Computed values

B2GP-PLYP-D3(BJ)//ωB97X-D3(BJ) run on gaseous NiF2, name: nickel difluoride (remark: not checked against measurements) finished: vertical ionization energy = 12.56 eV, adiabatic ionisation energy = 12.34 eV
PBE0-D3(BJ)//ωB97X-D3(BJ) run on gaseous Bi(SiH3)3, name: tris(silyl)bismuth (remark: not checked against measurements) finished: vertical ionization energy = 8.67 eV, adiabatic ionisation energy = 7.82 eV, adiabatic EA = 0.49 eV, VDE (anion) = 1.49 eV
B2GP-PLYP-D3(BJ)//ωB97X-D3(BJ) run on gaseous HfF2(OH)2, name: difluorodihydroxohafnium (remark: not checked against measurements) finished: vertical ionization energy = 12.20 eV, adiabatic ionisation energy = 11.51 eV
ωB97M-V//ωB97X-D3(BJ) run on gaseous Al(OH), name: hydroxoaluminium (remark: not checked against measurements) finished: vertical ionization energy = 9.16 eV, adiabatic ionisation energy = 9.06 eV
CCSD(T)//ωB97X-D3(BJ) run on gaseous Se(vinyl)Cl, name: chloro(vinyl)selenium (remark: not checked against measurements) finished: vertical ionization energy = 8.72 eV, adiabatic ionisation energy = 8.65 eV, vertical EA = 0.23 eV, adiabatic EA = 1.60 eV, VDE (anion) = 2.91 eV
B2GP-PLYP-D3(BJ)//ωB97X-D3(BJ) run on gaseous AlF2Cl, name: chlorodifluoroaluminium finished: vertical ionization energy = 12.81 eV, adiabatic ionisation energy = 12.16 eV
r2SCAN-D4//ωB97X-D3(BJ) run on gaseous GeMeI2, name: diiodo(methyl)germanium (remark: not checked against measurements) finished: vertical ionization energy = 7.96 eV, adiabatic ionisation energy = 7.26 eV, adiabatic EA = 2.94 eV
CCSD(T)//ωB97X-D3(BJ) run on gaseous Nb(NH2), name: amidoniobium (remark: not checked against measurements) finished: vertical ionization energy = 6.63 eV, adiabatic ionisation energy = 6.62 eV, vertical EA = 0.70 eV, adiabatic EA = 0.73 eV, VDE (anion) = 0.73 eV
ωB97M-V//ωB97X-D3(BJ) run on gaseous TiBr, name: titanium monobromide finished: vertical ionization energy = 6.95 eV
PBE0-D3(BJ)//ωB97X-D3(BJ) run on gaseous Te(OH)2, name: dihydroxotellurium (remark: not checked against measurements) finished: vertical ionization energy = 8.56 eV, adiabatic ionisation energy = 8.29 eV, adiabatic EA = 1.04 eV, VDE (anion) = 2.54 eV
PBE0-D3(BJ)//ωB97X-D3(BJ) run on gaseous TeHBr, name: bromohydridotellurium (remark: not checked against measurements) finished: vertical ionization energy = 8.71 eV, adiabatic ionisation energy = 8.68 eV, vertical EA = 0.89 eV, adiabatic EA = 1.87 eV, VDE (anion) = 2.72 eV
ωB97M-V//ωB97X-D3(BJ) run on gaseous Zr(NEtMe)4, name: tetrakis(ethylmethylamido)zirconium (TEMAZ) (remark: not checked against measurements) finished: vertical ionization energy = 7.36 eV, adiabatic ionisation energy = 6.69 eV